PBEsol gives Ti$_2$AlN (titanium aluminum nitride) (space group P6$_3$/mmc) (MAX phase, shear on the (0001) plane in the [2$\bar{1}$$\bar{1}$0] direction, all other stress components relaxed) a shear component of the Cauchy stress at an imposed shear strain of 1.4% of 1.89 GPa, a shear component of the Cauchy stress at an imposed shear strain of 3.5% of 4.64 GPa, a shear component of the Cauchy stress at an imposed shear strain of 7% of 8.78 GPa, a shear component of the Cauchy stress at an imposed shear strain of 10.5% of 11.9 GPa, a shear component of the Cauchy stress at an imposed shear strain of 12.2% of 13.0 GPa and a shear component of the Cauchy stress at an imposed shear strain of 14% of 13.6 GPa.

RPBE predicts that gallium sesquioxide (space group R$\bar{3}$c) (α-Al2O3 structure type, shear plane (0001), shear direction [1$\bar{1}$00], other σ$_{ij}$ = 0) has a shear component of the Cauchy stress at an imposed shear strain of 19.2% of 5.77 GPa and a shear component of the Cauchy stress at an imposed shear strain of 21% of 5.64 GPa.

RPBE predicts that pentatitanium trisilicide (space group P6$_3$/mcm) (Mn$_5$Si$_3$-type crystal, [0001] shear loading on (01$\bar{1}$0), cell otherwise free to relax) has a shear component of the Cauchy stress at an imposed shear strain of 1.4% of 1.26 GPa, a shear component of the Cauchy stress at an imposed shear strain of 3.5% of 3.13 GPa, a shear component of the Cauchy stress at an imposed shear strain of 7% of 6.14 GPa, a shear component of the Cauchy stress at an imposed shear strain of 10.5% of 8.96 GPa, a shear component of the Cauchy stress at an imposed shear strain of 14% of 11.6 GPa and a shear component of the Cauchy stress at an imposed shear strain of 17.5% of 13.9 GPa.

PBEsol gives nickel monogermanide (space group Pnma) (MnP structure with b < a < c, sheared on the (010) plane in the [100] direction, remaining stresses relaxed to zero) a shear component of the Cauchy stress at an imposed shear strain of 16.7% of 13.8 GPa, a shear component of the Cauchy stress at an imposed shear strain of 17.1% of 13.8 GPa, a shear component of the Cauchy stress at an imposed shear strain of 17.5% of 13.7 GPa, a shear component of the Cauchy stress at an imposed shear strain of 17.9% of 13.5 GPa, a shear component of the Cauchy stress at an imposed shear strain of 18.4% of 13.2 GPa and a shear component of the Cauchy stress at an imposed shear strain of 19.2% of 3.52 GPa.

r2SCAN gives ruthenia (space group P4$_2$/mnm) (rutile-type structure, shear on (010) along [001], other stresses relaxed) (remark: run without spin, though a magnetic state lies lower at the highest stress; past the peak, where the crystal may have given way; past the first instability in r2SCAN) a shear component of the Cauchy stress at an imposed shear strain of 27.6% of 25.5 GPa.

r2SCAN predicts that zirconium trialuminide (space group I4/mmm) (D0_23, relaxed (001)[110] shear) has a shear component of the Cauchy stress at an imposed shear strain of 1.4% of 1.30 GPa, a shear component of the Cauchy stress at an imposed shear strain of 3.5% of 3.22 GPa, a shear component of the Cauchy stress at an imposed shear strain of 7% of 6.28 GPa, a shear component of the Cauchy stress at an imposed shear strain of 10.5% of 8.98 GPa, a shear component of the Cauchy stress at an imposed shear strain of 14% of 11.3 GPa and a shear component of the Cauchy stress at an imposed shear strain of 17.5% of 13.1 GPa.

PBEsol gives dinickel silicide (space group Pnma) (Co$_2$Si structure with b < a < c, sheared on the (010) plane in the [100] direction, remaining stresses relaxed to zero) a shear component of the Cauchy stress at an imposed shear strain of 19.7% of 6.45 GPa, a shear component of the Cauchy stress at an imposed shear strain of 21% of 6.39 GPa, a shear component of the Cauchy stress at an imposed shear strain of 22.8% of 6.20 GPa and a shear component of the Cauchy stress at an imposed shear strain of 24.5% of 5.83 GPa.

RPBE gives gallium(III) antimonide (space group F$\bar{4}$3m) (relaxed (111)[11$\bar{2}$] shear, constant hydrostatic P = 8 GPa, stress and strain measured from the pressurized state) a shear component of the Cauchy stress at an imposed shear strain of 21% of 2.61 GPa and a shear component of the Cauchy stress at an imposed shear strain of 24.5% of 2.51 GPa.

RPBE gives columbium (space group Im$\bar{3}$m) (under (112)[11$\bar{1}$] shear, all other stress components relaxed) (remark: past the first instability in r2SCAN) a shear component of the Cauchy stress at an imposed shear strain of 45.5% of 11.1 GPa.

r2SCAN predicts that tantalum trialuminide (space group I4/mmm) (D0₂₂ structure, P = 8 GPa held constant, shear system (001)[010], other stresses relaxed, stress and strain taken relative to the state at pressure) has a shear component of the Cauchy stress at an imposed shear strain of 1.4% of 1.93 GPa, a shear component of the Cauchy stress at an imposed shear strain of 3.5% of 4.78 GPa, a shear component of the Cauchy stress at an imposed shear strain of 7% of 9.32 GPa, a shear component of the Cauchy stress at an imposed shear strain of 10.5% of 13.4 GPa, a shear component of the Cauchy stress at an imposed shear strain of 14% of 17.0 GPa and a shear component of the Cauchy stress at an imposed shear strain of 17.5% of 19.7 GPa.

r2SCAN predicts that GeTe (space group R3m) (polar rhombohedral structure, in shear on (0001) along [-12-10], other stresses relaxed) has a shear component of the Cauchy stress at an imposed shear strain of 1.4% of 0.26 GPa, a shear component of the Cauchy stress at an imposed shear strain of 3.5% of 0.59 GPa, a shear component of the Cauchy stress at an imposed shear strain of 4.4% of 0.71 GPa, a shear component of the Cauchy stress at an imposed shear strain of 5.2% of 0.78 GPa and a shear component of the Cauchy stress at an imposed shear strain of 5.7% of 0.79 GPa.

PBEsol gives Ti$_2$AlC (titanium aluminum carbide) (space group P6$_3$/mmc) (MAX phase, shear on the (0001) plane in the [1$\bar{1}$00] direction, all other stress components relaxed) a shear component of the Cauchy stress at an imposed shear strain of 12.2% of 9.14 GPa and a shear component of the Cauchy stress at an imposed shear strain of 14% of 6.94 GPa.

r2SCAN+rVV10 predicts that tungsten(IV) sulfide (space group P6$_3$/mmc) (polytype 2H, shear plane (10$\bar{1}$0), shear direction [$\bar{1}$2$\bar{1}$0], other σ$_{ij}$ = 0) has a shear component of the Cauchy stress at an imposed shear strain of 1.4% of 1.38 GPa, a shear component of the Cauchy stress at an imposed shear strain of 3.5% of 3.41 GPa, a shear component of the Cauchy stress at an imposed shear strain of 7% of 6.59 GPa and a shear component of the Cauchy stress at an imposed shear strain of 10.5% of 9.34 GPa.

RPBE gives hafnium metal (space group P6$_3$/mmc) (under (10$\bar{1}$0)[$\bar{1}$2$\bar{1}$0] shear, all other stress components relaxed) a shear component of the Cauchy stress at an imposed shear strain of 1.4% of 0.79 GPa, a shear component of the Cauchy stress at an imposed shear strain of 3.5% of 1.91 GPa, a shear component of the Cauchy stress at an imposed shear strain of 7% of 3.50 GPa, a shear component of the Cauchy stress at an imposed shear strain of 8.8% of 4.05 GPa, a shear component of the Cauchy stress at an imposed shear strain of 10.5% of 4.28 GPa and a shear component of the Cauchy stress at an imposed shear strain of 11.4% of 4.22 GPa.

RPBE predicts that zinc monoxide (space group P6$_3$mc) (wurtzite, (0001)[1$\bar{1}$00] shear at a fixed hydrostatic pressure of 8 GPa, other stress components relaxed, stress and strain relative to the hydrostatic state) has a shear component of the Cauchy stress at an imposed shear strain of 1.4% of 0.45 GPa, a shear component of the Cauchy stress at an imposed shear strain of 3.5% of 1.13 GPa, a shear component of the Cauchy stress at an imposed shear strain of 7% of 2.22 GPa, a shear component of the Cauchy stress at an imposed shear strain of 10.5% of 3.22 GPa, a shear component of the Cauchy stress at an imposed shear strain of 14% of 4.13 GPa and a shear component of the Cauchy stress at an imposed shear strain of 17.5% of 4.91 GPa.

PBEsol predicts that scandium trialuminide (space group Pm$\bar{3}$m) (L12, (001)[100] shear, remaining stress components relaxed to zero) has a shear component of the Cauchy stress at an imposed shear strain of 1.4% of 1.13 GPa, a shear component of the Cauchy stress at an imposed shear strain of 3.5% of 2.75 GPa, a shear component of the Cauchy stress at an imposed shear strain of 7% of 5.17 GPa, a shear component of the Cauchy stress at an imposed shear strain of 10.5% of 7.24 GPa, a shear component of the Cauchy stress at an imposed shear strain of 14% of 8.25 GPa and a shear component of the Cauchy stress at an imposed shear strain of 17.5% of 8.93 GPa.

RPBE predicts that vanadium aluminium carbide (space group P6$_3$/mmc) (MAX phase, shear on the (0001) plane in the [2$\bar{1}$$\bar{1}$0] direction, all other stress components relaxed) has a shear component of the Cauchy stress at an imposed shear strain of 14.9% of 13.7 GPa, a shear component of the Cauchy stress at an imposed shear strain of 15.8% of 13.2 GPa and a shear component of the Cauchy stress at an imposed shear strain of 17.5% of 11.6 GPa.

RPBE predicts that titanium disilicide (space group P6$_2$22) (C40 structure, (0001)[01$\bar{1}$0] shear, all other stress components relaxed) has a shear component of the Cauchy stress at an imposed shear strain of 28% of 12.3 GPa.

PBEsol predicts that an ordered alloy with Sb on 1 of 8 P sites in InP (space group F-43m) (neutral In8P7Sb cell of symmetry F-43m, in shear on (111) along [11-2], other stresses relaxed) has a shear component of the Cauchy stress at an imposed shear strain of 1.4% of 0.32 GPa, a shear component of the Cauchy stress at an imposed shear strain of 3.5% of 0.78 GPa, a shear component of the Cauchy stress at an imposed shear strain of 7% of 1.45 GPa, a shear component of the Cauchy stress at an imposed shear strain of 10.5% of 2.03 GPa, a shear component of the Cauchy stress at an imposed shear strain of 14% of 2.50 GPa and a shear component of the Cauchy stress at an imposed shear strain of 17.5% of 2.89 GPa.

RPBE gives aluminium nitride (space group F$\bar{4}$3m) (under (111)[11$\bar{2}$] shear, all other stress components relaxed) a shear component of the Cauchy stress at an imposed shear strain of 38.5% of 12.1 GPa, a shear component of the Cauchy stress at an imposed shear strain of 40.2% of 11.7 GPa and a shear component of the Cauchy stress at an imposed shear strain of 42% of 10.9 GPa.

PBEsol gives titanium monoaluminide (space group P4/mmm) (L1₀ lattice, sheared in the [100] direction on the (001) plane, remaining stresses relaxed) (remark: past the first instability in r2SCAN) a shear component of the Cauchy stress at an imposed shear strain of 21% of 16.4 GPa, a shear component of the Cauchy stress at an imposed shear strain of 21.9% of 16.3 GPa and a shear component of the Cauchy stress at an imposed shear strain of 22.8% of 15.8 GPa.